DFT results

* BaHfO6Ti2 (space group No. 155): MACE-MPA-0 (machine-learned potential) V/N 12.4 Å³/atom
* CGe3Si4 (space group No. 215), +1% [111] uniaxial strain: GFN1-xTB (tight binding) V/N 19.6 Å³/atom